formula & system & theory & remark & result \\
\hline
α-cristobalite SiO2(101) with 4.9 single silanols per nm² & band of the Si-O stretch of O bonded to Ru and Si (mixed with the motion of the slab's own bonds; one mode per cell) at the reacting site after the step O-H* + Ru(EtCp)(dmpd) → O-Ru(dmpd)* + EtCpH (dmpd = 2,4-dimethylpentadienyl), 1.6 nm² cell & r2SCAN+rVV10 & such values missed their lab check in r2SCAN+rVV10; the product may have lower forms & harmonic vibrational wavenumber ν̃ 1075 cm^-1; harmonic frequency ω of the deuterated analog (D for H) 1071 cm^-1 \\
Si(111), with one H on each top Si atom & band of the C-C stretch of CH3 bonded to C (mixed with the rock of CH3 bonded to C; the higher in wavenumber of 2 such; 3 modes per cell) at the reacting site after the step Si-H* + Hf(NEtMe)4 → Si-Hf(NEtMe)3* + HNEtMe, 1.2 nm² cell & r2SCAN+rVV10 & the product may have lower forms & ω_harm (intensity-weighted mean) 1071 cm^-1 \\